Formula  Space group  Theory  Result
Tl6WCl12  R-3  r2SCAN+rVV10  Vzz(Tl) 10.2 ×10²¹ V/m²; asymmetry parameter of the electric field gradient at Tl 0.53; Vzz(W) 2.02 ×10²¹ V/m²; asymmetry parameter of the electric field gradient at W 0.00
InZnNaF4  #11  r²SCAN  Vzz(Na) 0.91 ×10²¹ V/m²; asymmetry parameter of the electric field gradient at Na 0.47; absolute value of the nuclear quadrupole coupling constant of sodium 2.30 MHz; highest-frequency Na NQR line 1.19 MHz; Vzz(Zn) 5.49 ×10²¹ V/m²; asymmetry parameter of the electric field gradient at Zn 0.72
In3AsSe2S  #31  r2SCAN+rVV10  Vzz(As) -3.04 ×10²¹ V/m²; asymmetry parameter of the electric field gradient at As 0.37; absolute value of the nuclear quadrupole coupling constant of arsenic 22.9 MHz; highest-frequency As NQR line 11.7 MHz; Vzz(S) -8.81 ×10²¹ V/m²; asymmetry parameter of the electric field gradient at S 0.14
Ga2Mg2BaN4  #8  r²SCAN  Vzz(Ba) 4.74 ×10²¹ V/m²; asymmetry parameter of the electric field gradient at Ba 0.13; absolute value of the nuclear quadrupole coupling constant of barium 27.0 MHz; highest-frequency Ba NQR line 13.6 MHz
SrCuTaS4  P21/m  r2SCAN+rVV10  Vzz(Sr) -3.25 ×10²¹ V/m²; asymmetry parameter of the electric field gradient at Sr 0.78; absolute value of the nuclear quadrupole coupling constant of strontium 24.0 MHz; highest-frequency Sr NQR line 3.79 MHz; Vzz(Cu) 3.14 ×10²¹ V/m²; asymmetry parameter of the electric field gradient at Cu 0.61
MoCo2Rh  Ama2  r²SCAN  Vzz(Mo) -3.09 ×10²¹ V/m²; asymmetry parameter of the electric field gradient at Mo 0.98; absolute value of the nuclear quadrupole coupling constant of molybdenum 1.64 MHz; highest-frequency Mo NQR line 0.436 MHz; Vzz(Rh) 4.37 ×10²¹ V/m²; asymmetry parameter of the electric field gradient at Rh 0.63
Bi2ZnRb2Cs2  #166  r2SCAN+rVV10  Vzz(Cs) 0.75 ×10²¹ V/m²; asymmetry parameter of the electric field gradient at Cs 0.00; absolute value of the nuclear quadrupole coupling constant of cesium 0.062 MHz; highest-frequency Cs NQR line 0.013 MHz; Vzz(Rb) 4.78 ×10²¹ V/m²; asymmetry parameter of the electric field gradient at Rb 0.00
GdHBrCl  #164  r2SCAN+rVV10  Vzz(Gd) 11.3 ×10²¹ V/m²; asymmetry parameter of the electric field gradient at Gd 0.00; absolute value of the nuclear quadrupole coupling constant of gadolinium 346 MHz; highest-frequency Gd NQR line 173 MHz; Vzz(H) -0.51 ×10²¹ V/m²; asymmetry parameter of the electric field gradient at H 0.00
Bi2CuO4 (copper bismuth oxide)  #108  r2SCAN+U  Vzz(Bi) -41.1 ×10²¹ V/m²; asymmetry parameter of the electric field gradient at Bi 0.42; absolute value of the nuclear quadrupole coupling constant of bismuth 420 MHz; highest-frequency Bi NQR line 69.0 MHz; Vzz(Cu) -4.12 ×10²¹ V/m²; asymmetry parameter of the electric field gradient at Cu 0.00
NbHf3O  #221  r²SCAN  Vzz(Hf) 10.9 ×10²¹ V/m²; asymmetry parameter of the electric field gradient at Hf 0.00; absolute value of the nuclear quadrupole coupling constant of hafnium 887 MHz; highest-frequency Hf NQR line 190 MHz; Vzz(Nb) 0.00 ×10²¹ V/m²; Vzz(O) 0.00 ×10²¹ V/m²
Sn4TeSe3  #6  r2SCAN+rVV10  Vzz(Te) -3.75 ×10²¹ V/m²; asymmetry parameter of the electric field gradient at Te 0.74
Rb3AsBr6  P21/c  r2SCAN+rVV10  Vzz(As) 1.06 ×10²¹ V/m²; asymmetry parameter of the electric field gradient at As 0.14; absolute value of the nuclear quadrupole coupling constant of arsenic 7.99 MHz; highest-frequency As NQR line 4.01 MHz
C9H14CuF3O3S  #2  r2SCAN+rVV10  Vzz(Cu) -5.08 ×10²¹ V/m²; asymmetry parameter of the electric field gradient at Cu 0.44; absolute value of the nuclear quadrupole coupling constant of copper 27.0 MHz; highest-frequency Cu NQR line 14.0 MHz; Vzz(S) -2.06 ×10²¹ V/m²; asymmetry parameter of the electric field gradient at S 0.53
KFr3F4  #65  r²SCAN  Vzz(K) 1.07 ×10²¹ V/m²; asymmetry parameter of the electric field gradient at K 0.24; absolute value of the nuclear quadrupole coupling constant of potassium 1.56 MHz; highest-frequency K NQR line 0.786 MHz
In4Zn3MgSr2  #115  r²SCAN  Vzz(Sr) 2.57 ×10²¹ V/m²; asymmetry parameter of the electric field gradient at Sr 0.42; absolute value of the nuclear quadrupole coupling constant of strontium 19.0 MHz; highest-frequency Sr NQR line 3.12 MHz; Vzz(Mg) -0.73 ×10²¹ V/m²; asymmetry parameter of the electric field gradient at Mg 0.00
Zn4Rh2La  #136  r²SCAN  Vzz(La) -9.12 ×10²¹ V/m²; asymmetry parameter of the electric field gradient at La 0.68; absolute value of the nuclear quadrupole coupling constant of lanthanum 45.5 MHz; highest-frequency La NQR line 9.26 MHz; Vzz(Rh) -9.97 ×10²¹ V/m²; asymmetry parameter of the electric field gradient at Rh 0.92